DFT results

crystal & symmetry & case & theory & calculated band-gap energy [eV] \\
\hline
CaLa2Ag6 & P6/mmm & -2.4% uniaxial strain along [11-20] & HSE & 0.00 \\
MgCdZn₂S₄ & R3m, No. 160 & under biaxial strain of +1.5% in the (0001) plane & GGA-PBEsol & 1.58 \\
diiron silicide & P3̄m1, No. 164 & +1% biaxial strain in (0001), no Poisson relaxation & GGA-PBEsol & 0.00 \\
KVCl₆ & F4̄3m, No. 216 & -2% uniaxial strain parallel to [111] & RS-DDH & 2.72 \\
Cd₂In₃MnS₈ & R3̄m, No. 166 & - & r²SCAN & 0.00 \\
CoNiGeSi & Pm & +0.5% biaxial strain in the (001) plane & DFT-LDA & 0.00 \\
PdTeO3 & P21/m & +2% biaxial strain in the (001) plane & GW (G₀W₀@r²SCAN) & 2.04 \\
Ru₆Rh₄CuNi & P3m1, No. 156 & - & HSE & 0.00 \\